Calculated properties

Within r2SCAN+rVV10, a ferroelectric o-phase (Pca21) Hf0.5Zr0.5O2 (001) layer between two grounded Ti-terminated TiN (111) contacts (8 cation planes thick, ordered alloy, rock-salt TiN strained to fit the film, abrupt single-domain model, polarization counted from cubic fluorite, with W in place of the metal of the electrode's first plane at its top interface, polarized toward the top interface, at the interface that the polarization points away from) (remark: not checked against measurements) is found to have a 2D density of Hf(film)···Ti(electrode) close contacts of 12.6 per nm², a shortest distance from a film hafnium atom to an electrode titanium atom of 2.95 angstrom and an interatomic distance averaged over Hf(film)···Ti(electrode) contacts of 3.42 angstrom.
An O atom (of a hydroxyl; neighbours In at 2.17 Å (which has 5 O), In at 2.37 Å (6 O), In at 2.55 Å (6 O); H at 0.993 Å; 0.99 Å from the defect) at interstitial H (charge +1; as a hydroxyl; nearest metals In at 2.4 Å, Zn at 2.6 Å, In at 2.6 Å, In at 2.9 Å and Ga at 3.0 Å) in a-InGaZnO (In:Ga:Zn = 3:1:1) was studied in HSE06 on r2SCAN geometries (remark: such values missed their lab check; a learned potential made the glass), where its NQCC C_Q for ¹⁷O equals 5.55 MHz and its η (EFG) equals 0.65.
the reaction NiCp(NO)* + O* → Ni(NO)* + cyclo[CH(O)CHCHCHCH]* on Ni(111) was studied in harmonic transition-state theory on RPBE//rev-vdW-DF2 (remark: the barrier may be too low, as DFT didn't follow the whole path; only an estimate, as no saddle converged), where its log10 of the forward rate constant in site⁻¹ s⁻¹ at 200 °C and unit coverages equals -16.1, its log10 of the forward rate constant in site⁻¹ s⁻¹ at 300 °C and unit coverages equals -11.0 and its log10 of the forward rate constant in site⁻¹ s⁻¹ at 400 °C and unit coverages equals -7.4.
A C atom (in C6H18N3Zr; bonded to 3 H and N; one of 6 alike) of the adsorbed product of the step Ge-H* + Zr(NMe2)4 → Ge-Zr(NMe2)3* + HNMe2 on H-terminated Ge(100)-(2×1) (one H per dimer atom) (surface concentration Γ = 0.78 nm⁻²) was studied in r2SCAN on r2SCAN+rVV10 geometries (remark: the product may have lower forms), where its ground-state partial charge on C from Bader analysis equals 0.40 e, its Bader atomic charge q(C) in the core-hole final state, hole charge counted equals -0.76 e, its Bader electrons gained by the adsorbate upon core-hole creation (overestimates the charge transfer) equals 0.17 and its CLS_max − CLS_min for C 1s over like atoms (initial state) equals 0.24 eV.
Within r2SCAN+rVV10, a C atom (in C5H7O2; bonded to O and 2 C; one of 2 alike) of reacted acetylacetone (enol) (split into C5H7O2 (on Ti) and H (on O)) on clean rutile TiO2(110) (surface concentration Γ = 0.87 nm⁻²) (remark: other products may be lower) is found to have a r(C-O) of 1.28 angstrom, a shortest C–C bond length of 1.40 angstrom, a largest bonded C–C distance of 1.49 angstrom and a z − z(top heavy atom of the adsorbate-free surface) of 1.7 angstrom.
Within RPBE, diffusion of the pair of substitutional P and a vacancy on Si sites along the (131) twin boundary in C54 TiSi2 (cell setting with a < b < c) (remark: not checked against measurements) is found to have a ΔE_seg (reference: same defect in bulk TiSi2, negative = segregation favored) of -1.25 eV.
Within transition-state theory on RPBE//r2SCAN+rVV10, the reaction B(CH3)3(g) → B(CH3)2* + CH3* (dissociative adsorption; the two halves go to the two atoms of one dimer) at whichever two nearby dimer atoms give the lowest path (bare Si and bare Si) on Si (001) 2x1 (clean surface) (2.36 nm² surface cell) (remark: r2SCAN+rVV10 missed its lab check on barriers) is found to have a log10 of the gas-surface reaction rate per available site (s⁻¹) at a reactant partial pressure of 1 Torr and 400 °C of -3.4, a log10 of the gas-surface reaction rate per available site (s⁻¹) at a reactant partial pressure of 1 Torr and 600 °C of -2.6, a log10 of the gas-surface reaction rate per available site (s⁻¹) at a reactant partial pressure of 1 Torr and 800 °C of -2.0 and a log10 of the gas-surface reaction rate per available site (s⁻¹) at a reactant partial pressure of 1 Torr and 1000 °C of -1.6.
Within optB86b-vdW on r2SCAN geometries, In in solid solution in cobalt disilicide (Fm-3m) (element-rich limits at μ_i = μ_i(pure element) or where a vacancy formation energy reaches zero, other compounds neglected) (remark: not checked against measurements) is found to have a Co-rich equilibrium activation enthalpy of interstitial diffusion, with its most stable site as the zero of energy of 4.35 eV and a Si-rich equilibrium activation enthalpy of interstitial diffusion, with its most stable site as the zero of energy of 3.68 eV.
An Al–Al defect pair (Al_Y–Al_Y) in C-type yttrium oxide (charge +1, spin 1/2, on the Y site with 6 O at a mean 2.28 Å and the Y site with 6 O at a mean 2.28 Å, about C1 symmetry, nucleus: O with 1 Al at 1.85 Å and 3 Y at 2.34 to 2.38 Å, 2.48 Å from the atom with the most spin) was studied in DFT-HSE06 (remark: a lower, rearranged state exists), where its net p-electron spin within the atom's projector augmented-wave sphere equals 0.087 electrons.
Within r2SCAN+rVV10, the etch step *AsH + HF(g) → F (on 1 In) + *AsH-H (HF splitting its H-F bond; once the site has reacted with 1 HF) on clean InAs(110) surface (1.57 nm² supercell) (remark: its k-points omit Γ, so the gap may be too wide) is found to have a position of the slab's highest filled level prior to reaction, with the vacuum level set to zero of -5.65 eV and a LUMO level of the slab before the etch step (E_vac = 0) of -3.93 eV.
Al on Si's site next to Ti on Hf's site in HfSiO4 (I41/amd) (charge +2, spin 3/2, about C1 symmetry, nucleus: Si with 4 O at 1.60 to 1.66 Å, 3.52 Å from the atom with the most spin) was studied in DFT-HSE06 (remark: the isotropic part lacks core polarization), where its ²⁹Si HFC A_xx (principal value of smallest magnitude) equals 11.8 MHz, its middle principal silicon-29 HFC value by magnitude equals 12.4 MHz and its ²⁹Si A-tensor eigenvalue of greatest magnitude equals 12.8 MHz.
An In atom (neighbours O at 2.12, 2.18, 2.21, 2.25 and 2.26 Å; H at 1.95 Å; nearest metal In at 3.10 Å; 1.95 Å from the defect) at an O vacancy holding one H (charge +1; as H on metal; the missing O was bonded to 4 In; nearest metals In at 2.0 Å, In at 2.0 Å, In at 2.3 Å, In at 3.6 Å and In at 3.6 Å) in a-InGaZnO (In:Ga:Zn = 5:1:3) was studied in HSE06 ΔSCF on r2SCAN geometries (remark: not checked against measurements; a learned potential made the glass; without the cell's charged background, about 0.2 eV higher per unit of positive charge), where its indium 3d core-level binding energy minus its mean value in the film without defects equals 0.26 eV.